* hexagonal Hf5Al3N [P63/mcm], dilute limit of Nb doping: r2SCAN (remark: it replaces Hf; with a chemical potential of -0.28 eV for the replaced atom) enthalpy of dissolution of the solute from its elemental form -0.43 eV
* Hf5TaC6 [C2/m], dilute Cu solute: r2SCAN (remark: it replaces C; with a chemical potential of -1.38 eV for the replaced atom) enthalpy of dissolution of the solute from its elemental form 2.31 eV